{"compound": "S3SeSn2", "system": "nanosheet", "method": "DFT (PBE)", "remark": "doubtful: the cell and its end members may not have kept one structure", "E_mix (reference: SnSe2 and SnS2 sheets of the same type) [meV per atom]": 4.328}
{"compound": "Sn4Se5S3", "system": "sheet", "method": "RPBE+D3", "remark": "doubtful: it includes the strain energy of another functional's geometry", "E_mix (reference: SnSe2 and SnS2 sheets of the same type) [meV per atom]": 6.163}